{"compound": "MnNi2Cl6", "system": "ultrathin sheet", "method": "SCAN", "maximum spin magnetic moment on a single atom [Bohr magnetons]": 4.508}
{"compound": "CrRe11B4", "space_group": "Amm2", "method": "DFT (PBE)", "maximum spin magnetic moment on a single atom [Bohr magnetons]": 0.000}